Calculated properties

When TiRu4Si2Ge (Pmmm) is calculated with r²SCAN, the mean nearest-neighbour (NN) distance of germanium for a coordination number of 8 is 2.573 Å.